First-principles data

When CoCu in P-3m1 is calculated with DFT (LDA), the density of states N(E) averaged over approximately E_F ± 0.4 eV is 0.748 states/eV per atom, the spin polarisation in the vicinity of the Fermi level is -46.99 % and the maximum site-projected spin moment is 1.585 μB. When barium hydride iodide (BaHI) in P4/nmm (strained +2.25% in shear between [100] and [001]) is calculated with DFT-HSE06, the computed direct band gap is 3.818 eV. When 1T-vanadium ditelluride in P-3m1 is calculated with PBE+D3(BJ), the net spin moment is 0.25 μ_B/atom. We ran DFT (LDA) on tetragonal potassium niobate (+0.8% [100] uniaxial strain) and found that its computed bandgap is 1.51 eV. When ThZn2 in P6/mmm (fixed ThNi2 cell) is calculated with DFT-r2SCAN, the density of states N(E) averaged over approximately E_F ± 0.2 eV is 0.987 states/eV per atom. We ran DFT-PBEsol on Li2TaNbO6 in R-3 (-3% biaxial strain in the (0001) plane) and found that its strain energy per atom is 16.14 meV atom⁻¹ and its half-trace of the in-plane stress tensor (compression negative) is -8.000 GPa. We ran DFT-r2SCAN on SrGaAl2Si in P-3m1 (+1% [1-100] uniaxial strain) and found that its density of states N(E) averaged over approximately E_F ± 0.2 eV is 0.300 states/eV per atom, its strain energy per atom is 0.450 meV atom⁻¹ and its σ (uniaxial, tension positive) is 0.643 GPa. We ran DFT-r2SCAN on a sheet of gallium telluride (GaTe) (remark: doubtful) and found that its lowest ω_opt(Γ) (< 0 if imaginary) is 47.03 cm-1. When ordered GaSe0.75S0.25 in P3m1 is calculated with SevenNet-l3i5+D3(BJ) (machine-learned potential), the formation energy from the elements is -0.60 eV atom⁻¹. When Hg2PBr in R-3m is calculated with MACE-MPA-0 (machine-learned potential), the formation energy from the elements is 0.01 eV atom⁻¹. When lead metagermanate (PbGeO3) in Cm is calculated with SevenNet-l3i5 (machine-learned potential), the formation energy from the elements is -1.28 eV atom⁻¹. We ran PBE+D3(BJ) on NbWMo2S8 in Pmm2 (at 6 GPa) and found that its length of lattice vector a is 3.138 Å, its length of lattice vector b is 11.38 Å, its lattice constant c is 5.440 Å, its ρ is 6.200 g/cm3, its mean nearest-neighbour distance is 2.390 Å and its min. S–1NN distance is 2.386 Å.